Q: What does HSE06@PBE give for SiGe5N8 (Pm) (+1% biaxial strain in the (001) plane)?
A: The theoretical smallest direct gap is 3.457 eV.

Task: estimate the PBE result for AgAuRe2O8 (I-4) (remark: doubtful: it includes the strain energy of another functional's geometry).
Answer: energy of formation -1.2 eV/atom

Q: What does PBEsol give for RbCaInP2 (P-4m2) (-1.2% biaxial strain in the (001) plane)?
A: The energy relative to the unstrained cell is 2.099 meV/atom and the mean in-plane stress, positive in tension is -0.825 GPa.

Q: What does MACE-MPA-0 (machine-learned potential) give for Pb2GeTe3 (P3m1) (remark: doubtful)?
A: The lowest optical phonon at the zone centre (negative if imaginary) is -71.54 cm⁻¹.

Q: What does rSCAN give for AlNbO4 (P-4m2) (remark: doubtful)?
A: The mean electron mass is 0.76 m_e.

Task: estimate the PBE result for cubic BaTiO3 (Pm-3m) (at 4 GPa) (remark: doubtful: the differences between the cells may be largely numerical noise or rounding).
Answer: hole mass (harmonic mean over directions) 1.129 m_e

Q: What does PBE give for La5Ni2Al3 (Cmcm)?
A: The net moment is 0.0 μB/atom.

Task: estimate the EAM (force field) result for W5Mo2 (C2/m) (-2.4% biaxial strain in the (010) plane, other dimensions held).
Answer: energy relative to the unstrained cell 41.77 meV/atom and mean in-plane stress, positive in tension -18.59 GPa

Task: estimate the HSE06 result for In3AlGa2S3Se3 (Cm).
Answer: theoretical smallest direct gap 1.676 eV

Q: What does MACE-MPA-0 (machine-learned potential) give for zinc-blende AlAs (F-43m) (-2% uniaxial strain along [111])?
A: The energy relative to the unstrained cell is 3.602 meV/atom and the uniaxial stress, positive in tension is -2.446 GPa.

Experiment gives YAlO3 (perovskite, Pnma) a formation enthalpy of -3.7589 eV/atom (298 K).
Task: estimate the AM05 result for YAH (YAlO3) (remark: doubtful: it includes the strain energy of another functional's geometry).
Answer: energy of formation -3.2 eV/atom

Task: estimate the AM05 result for MgCr4O8 (F-43m) (no spin) (remark: doubtful: it includes the strain energy of another functional's geometry).
Answer: energy relative to the ferromagnetic start 252.6 meV per Cr atom

Q: What does PBEsol give for Sr2ZrSnO6 (I4/m) (-2.4% biaxial strain in the (100) plane, other dimensions held)?
A: The mean distance to the nearest neighbour is 2.127 Å, the shortest distance from Sn to its first shell of neighbours is 2.005 Å and the longest distance from Sn to its first shell of neighbours is 2.043 Å.

Q: What does PBEsol give for Co2AgAl2 (R-3m)?
A: The lattice constant a is 2.729 Å, the lattice constant c is 30.92 Å, the density is 6.985 g/cm³ and the mean distance to the nearest neighbour is 2.498 Å.

Q: What does PBEsol give for Fe6CoPdNi2 (P4mm)?
A: The density of states within about 0.2 eV of the Fermi level is 0.932 states/eV per atom, the spin polarisation near the Fermi level is -46.35 % and the largest spin moment on one atom is 2.760 μB.

Task: estimate the PBE result for Sn2Si3Ge5 (R3m) (-1.5% uniaxial strain along [0001]).
Answer: theoretical band gap 0.0 eV

Q: What does PBE+U give for PbMnO4 (P21/c)?
A: The energy of formation is -1.4 eV/atom.

Task: estimate the MACE-MPA-0 (machine-learned potential) result for PdNi5GeSi5 (Pmm2) (remark: doubtful).
Answer: bulk modulus 161 GPa

Q: What does LDA give for LiMnSeTe (Cm)?
A: The density of states within about 0.4 eV of the Fermi level is 0.321 states/eV per atom and the largest spin moment on one atom is 3.686 μB.

Task: estimate the MACE-MPA-0 (machine-learned potential) result for GeZrO3 (P4mm).
Answer: energy of formation -2.4 eV/atom

Task: estimate the r2SCAN result for RbOH (Cmcm).
Answer: volume 17 Å³/atom

Task: estimate the HSEsol result for La2Y2Lu2O9 (P3m1) (-1.2% uniaxial strain along [0001]).
Answer: theoretical band gap 5.1 eV

Task: estimate the PBE result for TiSiO4 (C2).
Answer: mean electron mass 2.25 m_e

Task: estimate the PET-OMat-S (machine-learned potential) result for TiWAl6 (P4/mmm).
Answer: energy of formation -0.3 eV/atom

Q: What does LAK give for Sn2GeSi (R3m)?
A: The energy of formation is 0.2 eV/atom.

In experiments on CoSi2 (Fm-3m), the formation enthalpy is -24.6 kcal/mol (298 K).
Task: estimate the MACE-MPA-0 (machine-learned potential) result for fluorite-type CoSi2 (Fm-3m).
Answer: energy of formation -0.5 eV/atom

Task: estimate the PBEsol result for Pb2ZnH6 (I4/mmm).
Answer: density 8.011 g/cm³, mean distance to the nearest neighbour 2.033 Å, lattice constant a 3.558 Å and lattice constant c 15.91 Å

Task: estimate the PET-MAD-S 1.6 (machine-learned potential) result for NaCl-type SnP (+4.5% uniaxial strain along [001]).
Answer: energy relative to the unstrained cell 15.88 meV/atom and uniaxial stress, positive in tension 5.179 GPa

Q: What does r2SCAN give for wurtzite MgSe?
A: The volume is 26 Å³/atom.

Task: estimate the SCAN result for InGaSe2 (P4/mmm) (+1.5% biaxial strain in the (001) plane).
Answer: density of states within about 0.2 eV of the Fermi level 0.390 states/eV per atom and mean in-plane stress, positive in tension 0.776 GPa

Q: What does r2SCAN give for In2Ga3P2As3 (Imm2) (at 4 GPa)?
A: The mean electron mass is 0.09 m_e.

Task: estimate the PBEsol result for Ti4NiP (P4/mcc) (+1.5% biaxial strain in the (100) plane, other dimensions held).
Answer: mean distance to the nearest neighbour 2.534 Å, shortest distance from Ni to its first shell of neighbours 2.479 Å and longest distance from Ni to its first shell of neighbours 2.578 Å